DFT results

orthorhombic Ca2ZrO4 (Pbam, No. 55), V(Ca) defect / HSE (remark: further charges may be stable) / (2+/0) transition level above the valence band 0.86 eV / (2+/0) transition level below the conduction band 4.61 eV / (0/2-) transition level above the valence band 0.94 eV / (0/2-) transition level below the conduction band 4.53 eV
monoclinic Tl3BSe3 (P2_1/m, No. 11), F(Se) defect, Wyck. 4f, x/a = 0.25, y/b = 0.58, z/c = 0.17 / r²SCAN+rVV10 with HSE06 band edges / (+/0) donor level above the valence band 1.23 eV / (+/0) donor level below the conduction band 0.01 eV
cubic ordered In0.875Al0.125P (F-43m, No. 216), C(P) defect, 16e (0.88, 0.88, 0.88) / HSE / (0/-) acceptor level above the valence band 0.06 eV / (0/-) acceptor level below the conduction band 1.64 eV
perovskite YScO3, V(Y) defect / HSE / (+/-) transition level above the valence band 1.36 eV / (+/-) transition level below the conduction band 4.97 eV / (-/3-) transition level above the valence band 1.60 eV / (-/3-) transition level below the conduction band 4.73 eV